DFT results

With DFT (r2SCAN), we obtain for Ti2Ta2Ir (I4/mmm) a calculated E_gap of 0.0 eV. With DFT (r2SCAN), we obtain for La2Au2Ge3 (Cmcm) an electronic density of states N(E_F) with SO coupling of 0.25 per eV per atom.